Computed values

compound  case  functional  remark  ¹⁷O quadrupole coupling constant (C_Q) [MHz]
amorphous InGaZnO₄ with a low mass density of 4.75 g cm⁻³  O atom (bonded to 1 In and 2 Ga at 1.83 to 2.19 Å), quenched, defect-free, sample ID 4  HSE06 on r2SCAN geometries  such values missed their lab check; a learned potential made the glass  -5.54